Simulation summary

At the r²SCAN+rVV10 level, a Janus monolayer of SnS-type SiGeSe2 with the SiSe half above and the GeSe half below (second-lowest form kept from a search in a 2×2 cell, on the polar form's lattice, space group P1) (remark: not checked against measurements; only roughly relaxed, and may have returned to the polar or another known form) shows a magnitude of ΔV across it of 0.15 V and a vertical centre-to-centre distance between the highest and lowest atoms of 3.36 angstrom.